DFT results

At the PBEsol level, Ba2ZrTiO6 (space group Fm-3m) (biaxially strained by -1.6% in the (110) plane) (remark: doubtful) shows a static dielectric constant of 83.2.